Within r2SCAN, Sc₆PtZn₅ (Cmmm) is found to have a real relative permittivity (n² − k²) at 633 nm of -0.19 and an imaginary dielectric function ε2(633 nm) of 15.